Crystal; Space group; Case; expt.; Functional; Result
NaTlSb2Te4; C2/m; -; -; PBE+D3; volume 32.7 Å³ per atom
Cd3Br4Cl2; P-1; biaxial ε∥ = -2.4%, (100) plane; -; PBE0@PBE; calculated smallest direct gap 5.066 eV
WMoSe2Te2; P3m1; 3 GPa; -; PET-OMat-S+D3(BJ) (machine-learned potential); volume 21.0 Å³ per atom
AuGaSSe; R3m; -; -; PBE+D3(BJ); formation energy -0.28 eV per atom
hafnium oxide (HfO2); P42/nmc; -1.5% strain applied along the [100] axis; HfO2 (phase not stated): band gap 6.0 eV (gate oxide); GW (G0W0@LDA); calculated band gap 6.38 eV
cobalt pentlandite (Co9S8); -; biaxial ε∥ = -1%, (001) plane; unstrained Co9S8 (Fm-3m): band gap 0 eV (metallic, no gap); WC; calculated band gap 0.00 eV
SnSi2; I-4m2; -; -; GGA-PBE; volume 25.2 Å³ per atom
W2Mo2S7Se; -; two-dimensional (2D) nanosheet, +2% in-plane biaxial strain; -; GGA-PBE; "hole mass (harmonic mean over directions) 2.048 m_e; energy relative to the unstrained cell 11.12 meV/atom; mean in-plane stress, positive in tension 3.053 N/m"